First-principles data

According to BEEF-vdW on rescaled rev-vdW-DF2 geometries, substitutional In at the Ru site 0.2 Å below the Ru/Si-terminated (110) surface of CsCl-type RuSi (In relaxes off the site) (remark: the same calculation in rev-vdW-DF2 missed its lab check on pure metals) has a ΔE for host + InH₃(g) → host with In in place of one Ru + 3/2 H₂(g) + Ru(s) of -0.80 eV and a segregation energy E_seg with respect to the same type of site at a depth of 4.2 Å (negative if this site is favoured) of -3.30 eV.
According to RPBE on r2SCAN geometries, Ti on Ta's site in amorphous Cu50Ta50 (mean over sites) (remark: not checked against measurements; a learned potential made the glass; only 2 sites gave a value) has an E_sub with μ_Ti and μ_Ta set to the bulk elements of -0.21 eV.
At the r2SCAN+rVV10 on rescaled rev-vdW-DF2 geometries level, O in place of one Co atom 1.9 Å below the ferromagnetic Co(0001) surface (O relaxes off the site) (remark: the same calculation in rev-vdW-DF2 missed its lab check on pure metals; metastable, as the impurity lies over 1 eV lower away from the site) shows a substitution energy E_sub with μ_O = E(H₂O) − E(H₂) in the gas phase and μ_Co from FM bulk Co of 3.02 eV and a segregation energy E_seg with respect to the same type of site at a depth of 4.0 Å (negative if this site is favoured) of 0.07 eV.
At the RPBE on rescaled rev-vdW-DF2 geometries level, N in place of one Si atom 1.9 Å below the Si-terminated PtSi(011) surface (axes b < a < c, N relaxes off the site) (remark: the same calculation in rev-vdW-DF2 missed its lab check on pure metals; metastable, as a structure with a displaced host atom lies lower) shows a ΔE for host + NH₃(g) → host with N in place of one Si + 3/2 H₂(g) + Si(s) of 3.55 eV.
At the BEEF-vdW on rescaled rev-vdW-DF2 geometries level, Mo in place of one Si atom 2.6 Å below the Si-terminated MnP-type RhSi(011) surface (axes b < a < c) (remark: the same calculation in rev-vdW-DF2 missed its lab check on pure metals) shows an energy to replace one silicon atom with molybdenum using the elemental solids as reservoirs of 2.82 eV.
According to rev-vdW-DF2, the Si/Ti-terminated (131) surface of C54-type TiSi₂ containing one W-on-Ti point defect 2.8 Å deep (axes a < b < c) (remark: this method missed its lab check on pure metals) has an energy to replace one titanium atom with tungsten using the elemental solids as reservoirs of 0.69 eV and a segregation energy E_seg with respect to the same type of site at a depth of 4.6 Å (negative if this site is favoured) of 0.06 eV.
According to BEEF-vdW on rescaled rev-vdW-DF2 geometries, Ga substituting for one Si atom in the top layer of the Co/Si-terminated CoSi(100) surface (remark: the same calculation in rev-vdW-DF2 missed its lab check on pure metals; the clean slab may be magnetic) has a ΔE for host + GaH₃(g) → host with Ga in place of one Si + 3/2 H₂(g) + Si(s) of -1.08 eV.
At the BEEF-vdW on rescaled rev-vdW-DF2 geometries level, Hf-doped Cu(110) (one substitutional Hf in the topmost layer) (remark: the same calculation in rev-vdW-DF2 missed its lab check on pure metals) shows an energy to replace one copper atom with hafnium using the elemental solids as reservoirs of 0.78 eV and a segregation energy E_seg with respect to the same type of site at a depth of 3.7 Å (negative if this site is favoured) of 0.43 eV.
At the RPBE on rescaled rev-vdW-DF2 geometries level, C-doped Mo(110) (one substitutional C in the topmost layer) (C relaxes off the site) (remark: the same calculation in rev-vdW-DF2 missed its lab check on pure metals) shows a substitutional defect formation energy (μ_C from gaseous CH₄ minus 2 H₂, μ_Mo from bulk solid Mo) of 2.55 eV and a segregation energy E_seg with respect to the same type of site at a depth of 4.4 Å (negative if this site is favoured) of -1.41 eV.
At the r2SCAN+rVV10 on rescaled rev-vdW-DF2 geometries level, Hf-doped Ru(101̄0) (one substitutional Hf in the topmost layer) (remark: the same calculation in rev-vdW-DF2 missed its lab check on pure metals) shows an energy to replace one ruthenium atom with hafnium using the elemental solids as reservoirs of -1.90 eV and a segregation energy E_seg with respect to the same type of site at a depth of 4.6 Å (negative if this site is favoured) of -1.11 eV.
According to rev-vdW-DF2, one Sn atom filling a single Co vacancy 0.2 Å beneath the Al/Co-terminated (110) facet of CoAl (Sn relaxes off the site) (remark: this method missed its lab check on pure metals; metastable, as the impurity lies lower away from the site) has a substitution energy (Sn taken from solid α-Sn, Co returned to ferromagnetic solid Co) of 0.01 eV and a segregation energy E_seg with respect to the same type of site at a depth of 4.1 Å (negative if this site is favoured) of -3.97 eV.
At the BEEF-vdW on rescaled rev-vdW-DF2 geometries level, a substitutional Sb impurity at a lattice site 2.3 Å beneath the (111) surface of Pt (remark: the same calculation in rev-vdW-DF2 missed its lab check on pure metals) shows a ΔE for host + SbH₃(g) → host with Sb in place of one Pt + 3/2 H₂(g) + Pt(s) of -2.40 eV and a segregation energy E_seg with respect to the same type of site at a depth of 4.6 Å (negative if this site is favoured) of -0.28 eV.
According to RPBE on rescaled rev-vdW-DF2 geometries, Zr_Co in CoSi₂(111) (Si-terminated, site depth 3.8 Å) (Zr relaxes off the site) (remark: the same calculation in rev-vdW-DF2 missed its lab check on pure metals; the thin clean slab is slightly more stable with its upper planes slid; a host atom moved far off its site) has a substitution energy of Zr for Co relative to solid Zr and ferromagnetic bulk Co of 1.67 eV.
At the DFT (r2SCAN) level, Al on W's site in amorphous Ta40W35Si25 (mean over sites) (remark: not checked against measurements; a learned potential made the glass; only 2 sites gave a value) shows an E_sub with μ_Al and μ_W set to the bulk elements of -0.24 eV.
At the BEEF-vdW on rescaled rev-vdW-DF2 geometries level, As_Si in NiSi₂(111) (Si termination, depth 1.4 Å) (remark: the same calculation in rev-vdW-DF2 missed its lab check on pure metals) shows a ΔE for host + AsH₃(g) → host with As in place of one Si + 3/2 H₂(g) + Si(s) of 0.31 eV and a segregation energy E_seg with respect to the same type of site at a depth of 4.6 Å (negative if this site is favoured) of 0.19 eV.
At the RPBE on rescaled rev-vdW-DF2 geometries level, Ge in place of one N atom 4.8 Å below the N-terminated ε-TaN(10-11) surface (remark: the same calculation in rev-vdW-DF2 missed its lab check on pure metals) shows a substitution energy (Ge taken from solid Ge, N returned to gaseous NH3 minus 3/2 H2) of 5.76 eV.
According to rev-vdW-DF2, Sn_Cu in CuAl₂(001) (θ phase, Al-terminated, site depth 3.5 Å) (remark: this method missed its lab check on pure metals) has an E_sub (Sn replacing Cu, solid α-Sn and solid Cu references) of 1.98 eV.
At the r2SCAN+rVV10 on rescaled rev-vdW-DF2 geometries level, W_Si in TaSi₂(101̄2) (Si termination, depth 0.4 Å) (remark: the same calculation in rev-vdW-DF2 missed its lab check on pure metals) shows an energy to replace one silicon atom with tungsten using the elemental solids as reservoirs of 3.01 eV and a segregation energy E_seg with respect to the same type of site at a depth of 4.2 Å (negative if this site is favoured) of 0.54 eV.
According to r2SCAN+rVV10 on rescaled rev-vdW-DF2 geometries, the NiAl(110) slab with one Pt atom substituted at the Al site 4.2 Å below its Al/Ni-terminated surface (remark: the same calculation in rev-vdW-DF2 missed its lab check on pure metals) has an energy to replace one aluminum atom with platinum using the elemental solids as reservoirs of 0.77 eV.
At the r2SCAN+rVV10 on rescaled rev-vdW-DF2 geometries level, Sn substituting for one Si atom in the top layer of the Ni/Si-terminated NiSi(111) surface (axes b < a < c) (remark: the same calculation in rev-vdW-DF2 missed its lab check on pure metals) shows an E_sub (Sn replacing Si, solid α-Sn and solid Si references) of -0.30 eV and a segregation energy E_seg with respect to the same type of site at a depth of 4.9 Å (negative if this site is favoured) of -1.61 eV.
According to r2SCAN+rVV10 on rescaled rev-vdW-DF2 geometries, Ga in place of one Al atom in the top plane of the Al-terminated γ-TiAl(110) surface (indices of the four-atom cell) (remark: the same calculation in rev-vdW-DF2 missed its lab check on pure metals; the slab may have a lower magnetic state) has a ΔE for host + GaH₃(g) → host with Ga in place of one Al + 3/2 H₂(g) + Al(s) of -1.83 eV and a segregation energy E_seg with respect to the same type of site at a depth of 5.5 Å (negative if this site is favoured) of -0.08 eV.
According to r2SCAN+rVV10 on rescaled rev-vdW-DF2 geometries, Al-doped Nb(110) (one substitutional Al in the topmost layer) (remark: the same calculation in rev-vdW-DF2 missed its lab check on pure metals) has an energy to replace one niobium atom with aluminum using the elemental solids as reservoirs of -1.09 eV and a segregation energy E_seg with respect to the same type of site at a depth of 4.6 Å (negative if this site is favoured) of -0.26 eV.
According to r2SCAN+rVV10 on rescaled rev-vdW-DF2 geometries, the Ti_W defect 3.1 Å beneath the Si-terminated surface of tetragonal WSi₂(112) (remark: the same calculation in rev-vdW-DF2 missed its lab check on pure metals) has an energy to replace one tungsten atom with titanium using the elemental solids as reservoirs of -0.28 eV and a segregation energy E_seg with respect to the same type of site at a depth of 5.1 Å (negative if this site is favoured) of -0.06 eV.
At the r2SCAN+rVV10 on rescaled rev-vdW-DF2 geometries level, a substitutional Br impurity at a lattice site 2.2 Å beneath the (110) surface of Ta (remark: the same calculation in rev-vdW-DF2 missed its lab check on pure metals) shows an energy to replace one tantalum atom with bromine, referred to gaseous HBr less half a molecule of H₂ and to solid tantalum of 2.81 eV and a segregation energy E_seg with respect to the same type of site at a depth of 4.6 Å (negative if this site is favoured) of 0.39 eV.
According to rev-vdW-DF2, Zn in place of one Mo atom 1.7 Å below the Si-terminated hexagonal MoSi2(10-11) surface (Zn relaxes off the site) (remark: this method missed its lab check on pure metals) has an energy to replace one molybdenum atom with zinc using the elemental solids as reservoirs of 1.82 eV and a segregation energy E_seg with respect to the same type of site at a depth of 4.6 Å (negative if this site is favoured) of -1.51 eV.
At the r2SCAN+rVV10 on rescaled rev-vdW-DF2 geometries level, the RuAl(110) slab with one W atom substituted at the Al site 4.2 Å below its Al/Ru-terminated surface (remark: the same calculation in rev-vdW-DF2 missed its lab check on pure metals; the slab may have a lower magnetic state) shows an energy to replace one aluminum atom with tungsten using the elemental solids as reservoirs of 0.29 eV.
At the PBEsol on r2SCAN geometries level, Na_Cu substitutional defect in amorphous Cu₅₀Ta₅₀ (mean over sites) (remark: not checked against measurements; a learned potential made the glass; only 2 sites gave a value) shows an E_sub with μ_Na and μ_Cu set to the bulk elements of 2.70 eV.
According to RPBE on rescaled rev-vdW-DF2 geometries, P-doped Ir(100) (one substitutional P in the topmost layer) (P relaxes off the site) (remark: the same calculation in rev-vdW-DF2 missed its lab check on pure metals; the real surface reconstructs, unlike this one) has a ΔE for host + PH₃(g) → host with P in place of one Ir + 3/2 H₂(g) + Ir(s) of -1.63 eV and a segregation energy E_seg with respect to the same type of site at a depth of 3.8 Å (negative if this site is favoured) of -3.19 eV.
According to BEEF-vdW on rescaled rev-vdW-DF2 geometries, Ga in place of one W atom 4.4 Å below the W(110) surface (remark: the same calculation in rev-vdW-DF2 missed its lab check on pure metals) has a ΔE for host + GaH₃(g) → host with Ga in place of one W + 3/2 H₂(g) + W(s) of -0.55 eV.
At the BEEF-vdW on rescaled rev-vdW-DF2 geometries level, a single Ni_Rh defect on a site 4.5 Å under the stepped (211) surface of Rh (remark: the same calculation in rev-vdW-DF2 missed its lab check on pure metals) shows a ΔE_subst with ferromagnetic Ni(s) as source and Rh(s) as sink of 0.21 eV.
At the RPBE on rescaled rev-vdW-DF2 geometries level, Cu_Si in ZrSi₂(021) (Si termination, depth 5.3 Å) (axes c < a < b) (remark: the same calculation in rev-vdW-DF2 missed its lab check on pure metals) shows an energy to replace one silicon atom with copper using the elemental solids as reservoirs of 0.94 eV.
According to BEEF-vdW on rescaled rev-vdW-DF2 geometries, Sb_Si in NbSi₂(101̄2) (Si termination, depth 0.4 Å) (remark: the same calculation in rev-vdW-DF2 missed its lab check on pure metals) has a ΔE for host + SbH₃(g) → host with Sb in place of one Si + 3/2 H₂(g) + Si(s) of -2.04 eV and a segregation energy E_seg with respect to the same type of site at a depth of 4.1 Å (negative if this site is favoured) of -2.16 eV.